amorphous-phase InGaZnO4, O atom (of a hydroxyl; neighbours In at 2.18 Å (which has 5 O), In at 2.23 Å (6 O), In at 2.52 Å (6 O); H at 0.970 Å; 0.97 Å from the defect) at interstitial H (charge +1; as a hydroxyl; nearest metals In at 2.6 Å, In at 2.6 Å, In at 2.8 Å, Ga at 3.3 Å and In at 3.3 Å) by HSE06 ΔSCF on r2SCAN geometries (remark: a learned potential made the glass; without the cell's charged background, about 0.2 eV higher per unit of positive charge) → ΔE_B(O 1s) with respect to the pristine-film O average 1.88 eV
amorphous SiO2 with 4.1 OH groups/nm², O atom (bonded to O and Si of the surface) of adsorbed atomic O, surface coverage 0.69 nm⁻² by PBEsol ΔSCF on r2SCAN+rVV10 geometries (remark: not checked against measurements; one small patch, and a learned potential made the glass; the surface is metastable, as it has a lower form; a bond of the surface opens; less sure, as electrons probably drifted into a level that the hole pulls down) → O 1s binding energy shift relative to O bonded to 2 H in gas-phase H2O -0.60 eV